According to EAM (force field), tetragonal PtFe$_2$Pd [P4/mmm] (remark: doubtful: the cell and its end members may not have kept one structure) has an energy of mixing from PtPd3 and PtFe3 in the Pm-3m structure of -47.49 meV/atom.